r²SCAN on r²SCAN+rVV10 geometries run on Mo(110), with half a layer of O in threefold hollows (2×1), surface Mo atom (bonded to O and 10 Mo, and to O of the adsorbate; 1.2 Å below the adsorbate-free surface's top heavy atom; one of 2 alike) beside reacted Si(OEt)4 (split into C6H15O3Si (on Mo and O) and C2H5O (on Mo)), coverage 0.89 per nm² (remark: other products may be lower) finished: ground-state QTAIM charge of Mo = 0.61 e, QTAIM charge of Mo in the presence of the core hole, including the hole's charge = 0.17 e